{"formula": "gas-phase proton-transfer reaction Rh(CH2CHCH2)(CO)2 + CH3SH → Rh(CH3S)(CO)2 + CH3CHCH2", "xc": "ωB97X-D3(BJ)", "reaction entropy at 298 K and 1 bar [J/(mol K)]": 9.0, "zero-point contribution to the reaction enthalpy [kJ/mol]": 3.7}
{"formula": "wurtzite zinc oxide", "sg": "P63mc", "case": "Li–Cu defect pair (LiZn–CuZn), charge -1, spin 1/2, about Cs symmetry, nucleus: Zn with 4 O at 1.97 to 1.98 Å, 3.25 Å from the atom with the most spin, mean of 2 alike", "xc": "DD-PBE0 on HSE06 geometries", "quadrupole coupling eQVzz/h of ⁶⁷Zn [MHz]": -0.70, "net spin on the atom (in its Voronoi cell) [electrons]": 0.002}
{"formula": "α-cristobalite SiO2(101) with 4.9 single silanols per nm²", "case": "band of the O-H stretch of OH bonded to Al and Hf (one mode per cell) at the reacting site after the step Hf-O-H* + AlMe3 → Hf-O-AlMe2* + CH4 (earlier: HfCl4 binds at O-H and loses Cl as HCl, then H2O replaces the grafted group's Cl with OH, releasing HCl (three times)), 1.6 nm² cell", "xc": "r2SCAN+rVV10", "remark": "such values missed their lab check in r2SCAN+rVV10; the product may have lower forms", "harmonic wavenumber [cm-1]": 3859, "anharmonic wavenumber (Morse estimate) [cm-1]": 3672, "harmonic wavenumber with D in place of H [cm-1]": 2811}
{"formula": "bilayer of GaSe-type GaInS2 (S-Ga-In-S from the bottom) on SnSe2 sliding from AbC AbbA to AbC BccB stacking", "case": "atomic planes listed from the bottom, A/B/C for anions, layers strained to share one in-plane unit cell", "xc": "r2SCAN+rVV10", "remark": "not checked against measurements; the shear stress is rough", "peak interlayer shear stress (out of AbC AbbA stacking) [MPa]": 305}
{"formula": "hydroxylated monoclinic HfO2(-111) with 2.3 terminal and 2.3 bridging OH/nm²", "case": "reaction Co(CO)3(NO) → Co(CO)2(NO)* + CO (neutral ligand's displacement), 1.31 nm² slab cell", "xc": "transition-state theory on HSE06-D3(BJ)//r2SCAN+rVV10", "remark": "not checked against measurements; a higher saddle may lie on the way; a more strongly bound state lies off this path; its electronic state is in doubt; the products lie above the transition state", "log10 of the rate constant of crossing the barrier in s⁻¹ (from the adsorbed state, 100 °C)": 3.1, "log10 of the rate constant of crossing the barrier in s⁻¹ (from the adsorbed state, 200 °C)": 5.2, "log10 of the rate constant of crossing the barrier in s⁻¹ (from the adsorbed state, 300 °C)": 6.6, "log10 of the rate constant of crossing the barrier in s⁻¹ (from the adsorbed state, 400 °C)": 7.6}
{"formula": "silicon-rich hydrogenated amorphous silicon nitride (SiN:H) with 13% H (modelled as Si52N56H16)", "case": "reaction Si-H + HCl → Si-Cl + H2 of one molecule with one Si-H bond, at one 1.48 Å bond picked as typical, with the attacked Si bonded to 1 H and 3 N, and the leaving H to 1 Si", "xc": "r2SCAN+rVV10", "remark": "the glass is a bond-switching model", "computed gap of the cell at Γ (before the molecule comes) [eV]": 2.51, "computed gap of the cell at Γ (with the molecule beside it, before it reacts) [eV]": 2.49, "computed gap of the cell at Γ (at the transition state) [eV]": 2.46, "computed gap of the cell at Γ (in the product) [eV]": 2.50}
{"formula": "hydroxylated monoclinic ZrO2(001) with 7.5 bridging OH per nm²", "case": "etch step HCl(g) → Cl (on 1 Zr) + H (on 1 O) (HCl splitting its H-Cl bond, starting over Zr and O), periodic slab with a lateral area of 1.07 nm²", "xc": "HSE06-D3(BJ)//r2SCAN+rVV10", "computed gap of the thin slab with its surface states (before the step) [eV]": 5.52, "highest occupied level of the slab (before the step, relative to vacuum) [eV]": -7.86, "lowest unoccupied level of the slab (before the step, relative to vacuum) [eV]": -2.35, "computed gap of the thin slab with its surface states (with the products adsorbed) [eV]": 5.18}
{"formula": "the reaction MoHCp(CO)3* → MoH(cyclo[CCHCHCHCH])(CO)3* + H* on Mo(110) precovered with 1.7 (Cp) per nm²", "case": "1.75 nm² cell", "xc": "optB88-vdW//rev-vdW-DF2", "remark": "the same calculation in rev-vdW-DF2 missed its lab check on clean surfaces' barriers; the barrier may be too high, as the path starts above the reactants' lowest state", "energy of the transition state relative to the gas-phase reactant [eV]": -3.61}
{"formula": "H3PO4-assisted hydrolysis of the Si–O bond in SiF3-OAl(OH)2(H2O) (aluminum silicate cluster model) in aqueous solution", "case": "extra explicit waters: 3, etchant: 1 M, mechanism: associative", "xc": "LC-ωPBE-D3(BJ)/SMD//B3LYP-D4", "remark": "this method missed its lab check; in ωB97M-V/SMD it lies below a neighboring minimum, so is no barrier from that side; includes the metal's uptake of water; the metal may hold too few waters; forms with a further bridge, which can be much lower, were left out", "Gibbs energy of the third transition state relative to the separated reactants (H transfer, 25 °C) [kJ/mol]": -35.6}
{"formula": "gaseous Sc(iPr)Cl2", "case": "name: dichloro(isopropyl)scandium", "xc": "G0W0@ωB97X-D3(BJ)//ωB97X-D3(BJ)", "remark": "not checked against measurements", "binding energy of occupied level 7 (counted from the highest, with levels of like energy grouped) [eV]": 12.9, "binding energy of occupied level 8 (counted from the highest, with levels of like energy grouped) [eV]": 14.4, "binding energy of occupied level 9 (counted from the highest, with levels of like energy grouped) [eV]": 14.9, "binding energy of occupied level 10 (counted from the highest, with levels of like energy grouped) [eV]": 15.8, "binding energy of occupied level 11 (counted from the highest, with levels of like energy grouped) [eV]": 16.2, "binding energy of occupied level 12 (counted from the highest, with levels of like energy grouped) [eV]": 19.4}
{"formula": "a Ga vacancy near the interface of SiO2 on the polar faces of Al0.25Ga0.75N", "case": "5.8 Å into the Al0.25Ga0.75N from interface 1, the metal face, (0001), of Al0.25Ga0.75N against SiO2, at a site bonded to 4 N", "xc": "HISS", "remark": "one site in one model; the same calculation in HSE06 missed its lab check", "transition level above valence band of Al0.25Ga0.75N (0/-1) [eV]": 1.92}
{"formula": "zinc-blende SiGe", "case": "Si-site Pd (PdSi), an ordered alloy, charge +1, spin 1/2, about C3v symmetry, nucleus: Si with 4 Ge at 2.39 to 2.41 Å, 6.19 Å from the atom with the most spin, mean of 3 alike", "xc": "hybrid DFT (HSE06)", "remark": "sensitive to the k-mesh", "net spin on the atom (in its Voronoi cell) [electrons]": 0.032, "net s spin on the atom (in its PAW sphere) [electrons]": 0.002, "net p spin on the atom (in its PAW sphere) [electrons]": 0.013, "net d spin on the atom (in its PAW sphere) [electrons]": 0.001}